Computed values

## GeMnTe3 [R-3, no. 148], atomically thin sheet, 1 ML
LDA results
density of states within about 0.2 eV of the Fermi level: 0.590 states/eV per atom
spin polarisation near the Fermi level: 78.49 %
largest spin moment on one atom: 4.242 μB

## LaPt3Cu2 [P6/mmm], neutral Pt interstitial, 36-atom cell, from the pure elements
r²SCAN results
formation energy: 0.93 eV

## AlBa2Pd6Sb [R-3m, no. 166], (11-20)-oriented surface, film 13.7 angstroms in thickness
r²SCAN results
remark: doubtful: the cells may differ in a second way, such as a distortion that only some of them made, so their differences needn't come from the stated change
density of states within about 0.2 eV of the Fermi level: 0.413 states/eV per atom

## PtV [P4/mmm, no. 123], (101)-oriented surface, film 15.4 angstroms in thickness
PBEsol results
density of states within about 0.2 eV of the Fermi level: 0.916 states/eV per atom